Calculated properties

* Ba3ZrTi2O9 (#25): RPBE electron effective mass 0.77 m_0
* CaCdSn6S8 (#111): DFT-r2SCAN electron effective mass 0.52 m_0
* GeSi7 (#160), biaxial ε_∥ = -2.25%, (0001) plane: DFT-PBE electron effective mass 0.28 m_0
* Na2YAuCl6 (Fm-3m), at 2 GPa: GLLB-SC (remark: doubtful) electron effective mass 0.53 m_0
* ZrSi6C7 (#160): DFT-PBE electron effective mass 0.84 m_0
* Li2BiNbO6 (R-3): DFT-r2SCAN electron effective mass 0.66 m_0
* ilmenite sodium antimonate: DFT-PBEsol electron effective mass 0.39 m_0
* Mo4SSe7 (#8), +1.6% strain applied along the [010] axis: DFT (LDA) (remark: doubtful) electron effective mass 0.54 m_0
* Al5BN6 (#146), biaxial ε_∥ = +0.5%, (0001) plane: DFT-PBEsol electron effective mass 0.34 m_0
* ZrTi3O8 (#3), -0.8% strain applied along the [001] axis: SCAN (remark: doubtful) electron effective mass 4.08 m_0
* Na2TaNbO6 (#148): WC (remark: doubtful) electron effective mass 0.45 m_0
* InAu7O4 (#12), +3% biaxial strain parallel to (100), zero out-of-plane strain: TPSS electron effective mass 0.83 m_0